Calculations on Pd<sub>2</sub>ZrAl [No. 194] with r²SCAN yield a reflection dip wavelength λ<sub>dip</sub> of 700 nm and a reflectance at the dip minimum of 31 %. Calculations on Ca<sub>3</sub>Ni<sub>6</sub>Zn<sub>2</sub> [No. 229] with r²SCAN yield a reflection dip wavelength λ<sub>dip</sub> of 470 nm and a reflectance at the dip minimum of 56 %.